Computed values

rhombohedral WTeO6 (R-3), +3% biaxial strain in the (0001) plane
functional: GGA-PBE
remark: doubtful
lowest optical phonon frequency at Γ (imaginary shown as negative): 121.0 cm^-1

B20 CoSi, +1% uniaxial strain along [001]
functional: GFN1-xTB (tight binding)
lowest optical phonon frequency at Γ (imaginary shown as negative): 162.3 cm^-1

NiO, two-dimensional (2D) nanosheet
functional: rigid-ion Morse (force field)
lowest optical phonon frequency at Γ (imaginary shown as negative): 503.6 cm^-1

tetragonal FePt2Pd (P4/mmm), on the lattice of FePt2Ni
functional: EAM (force field)
lowest optical phonon frequency at Γ (imaginary shown as negative): 120.2 cm^-1

WS2, sheet, +1% biaxial strain in its plane
functional: SevenNet-0+D3(BJ) (machine-learned potential)
lowest optical phonon frequency at Γ (imaginary shown as negative): 211.6 cm^-1

trigonal CdHgTe2 (P3m1), +0.5% biaxial strain in the (0001) plane
functional: GGA-PBEsol
lowest optical phonon frequency at Γ (imaginary shown as negative): 20.91 cm^-1

tetragonal WMoSe6 (P4mm)
functional: PET-OMAD-S (machine-learned potential)
lowest optical phonon frequency at Γ (imaginary shown as negative): -65.29 cm^-1

monoclinic VCrB7C (Pm)
functional: MACE-MPA-0 (machine-learned potential)
lowest optical phonon frequency at Γ (imaginary shown as negative): 186.3 cm^-1

rhombohedral SiC (R-3m), +1.6% uniaxial strain along [11-20]
functional: GFN1-xTB (tight binding)
lowest optical phonon frequency at Γ (imaginary shown as negative): 201.3 cm^-1

CuTe, two-dimensional (2D) nanosheet, +1.5% biaxial strain in its plane
functional: GGA-PBE
lowest optical phonon frequency at Γ (imaginary shown as negative): 69.11 cm^-1

hexagonal CdS (P63/mmc)
functional: LDA
lowest optical phonon frequency at Γ (imaginary shown as negative): 59.95 cm^-1

Sb2SeTe2, two-dimensional (2D) nanosheet
functional: PET-MAD-S 1.6+D3(BJ) (machine-learned potential)
lowest optical phonon frequency at Γ (imaginary shown as negative): 54.13 cm^-1

monoclinic AuInBr4 (C2/m)
functional: PBE+D3(BJ)
lowest optical phonon frequency at Γ (imaginary shown as negative): -57.62 cm^-1

monoclinic BiSbTe3 (C2)
functional: PET-MAD-S 1.6 (machine-learned potential)
remark: doubtful: it relaxed to a cell whose proportions differ from the given one's by over 8%
lowest optical phonon frequency at Γ (imaginary shown as negative): 29.33 cm^-1

tetragonal Sr2PbRuO6 (I4/m)
functional: MACE-MPA-0 (machine-learned potential)
lowest optical phonon frequency at Γ (imaginary shown as negative): -110.4 cm^-1

inverse perovskite Ti3AlN, at 3 GPa
functional: PBEsol+U
lowest optical phonon frequency at Γ (imaginary shown as negative): 171.6 cm^-1

monoclinic CoZrNi2Si4 (Pm)
functional: SevenNet-l3i5 (machine-learned potential)
remark: doubtful: it relaxed to a cell whose proportions differ from the given one's by over 8%
lowest optical phonon frequency at Γ (imaginary shown as negative): 108.5 cm^-1

hexagonal Gd2O3
functional: GGA-PBEsol
lowest optical phonon frequency at Γ (imaginary shown as negative): 103.0 cm^-1

trigonal Mo3IrPt2Si3 (P3m1)
functional: PET-OMat-S (machine-learned potential)
lowest optical phonon frequency at Γ (imaginary shown as negative): 33.26 cm^-1

CeRu2Si2 (I4/mmm), -0.5% biaxial strain in the (001) plane
functional: r²SCAN
lowest optical phonon frequency at Γ (imaginary shown as negative): 118.5 cm^-1

monoclinic As2Se3 (C2/m)
functional: PET-OMat-S+D3(BJ) (machine-learned potential)
lowest optical phonon frequency at Γ (imaginary shown as negative): 57.37 cm^-1

cubic YAl2 (Fd-3m), -1% biaxial strain in the (001) plane
functional: GGA-PBE
lowest optical phonon frequency at Γ (imaginary shown as negative): 156.5 cm^-1

rhombohedral Hg7S6Se (R3m)
functional: SevenNet-l3i5 (machine-learned potential)
lowest optical phonon frequency at Γ (imaginary shown as negative): 14.79 cm^-1

WS3 (Pm-3m), +1.5% biaxial strain in the (001) plane
functional: SevenNet-0 (machine-learned potential)
lowest optical phonon frequency at Γ (imaginary shown as negative): -189.8 cm^-1

NiAl2 (P-3m1)
functional: EAM (force field)
remark: doubtful: it relaxed to a cell whose proportions differ from the given one's by over 8%
lowest optical phonon frequency at Γ (imaginary shown as negative): 109.6 cm^-1

trigonal ZrWN2 (P-3m1)
functional: SevenNet-l3i5 (machine-learned potential)
lowest optical phonon frequency at Γ (imaginary shown as negative): 76.33 cm^-1

cubic Zn3O4 (Fd-3m)
functional: PET-MAD-S 1.6 (machine-learned potential)
lowest optical phonon frequency at Γ (imaginary shown as negative): 132.8 cm^-1

trigonal CdZnSeTe (P3m1), +2.4% uniaxial strain along [11-20], other dimensions held
functional: GGA-PBEsol
lowest optical phonon frequency at Γ (imaginary shown as negative): 35.05 cm^-1

cubic SnSiS4 (F-43m)
functional: revPBE
lowest optical phonon frequency at Γ (imaginary shown as negative): -151.9 cm^-1

tetragonal Na4Cl3Br (I4/mmm)
functional: GGA-PBE
lowest optical phonon frequency at Γ (imaginary shown as negative): 71.24 cm^-1
one-third of the trace of the high-frequency dielectric tensor: 2.571
directionally averaged long-wavelength refractive index: 1.603
double refraction (n_e − n_o): 0.000

Co7Cu3 (P3m1)
functional: EAM (force field)
lowest optical phonon frequency at Γ (imaginary shown as negative): 38.97 cm^-1

WC-type CrC (P-6m2)
functional: MACE-MPA-0 (machine-learned potential)
lowest optical phonon frequency at Γ (imaginary shown as negative): 368.3 cm^-1